First-principles data

B5N3As2 in Imm2 by DFT (PBEsol) -> average DOS within approximately ±0.2 eV of the Fermi level 0.043 states/eV per atom
V2Pd5Pt in I4/mmm by HSE03 (remark: not the ground state) -> average DOS within approximately ±0.2 eV of the Fermi level 0.504 states/eV per atom, DOS spin polarization near EF 24.22 %, largest local magnetic moment (spin contribution) 1.844 Bohr magnetons
AlLa2Y in P4/mmm by OFR2 -> average DOS within approximately ±0.2 eV of the Fermi level 1.379 states/eV per atom, mean magnitude of the group velocity on the Fermi surface 2.848 10⁵ m/s
NiCuGaAl in F-43m by DFT (PBEsol) -> average DOS within approximately ±0.2 eV of the Fermi level 0.229 states/eV per atom, mean magnitude of the group velocity on the Fermi surface 10.52 10⁵ m/s, Voigt–Reuss–Hill shear modulus 47.87 GPa, Hill-averaged Young's modulus 130.2 GPa, elastic stiffness c11 173.5 GPa, elastic stiffness c12 144.8 GPa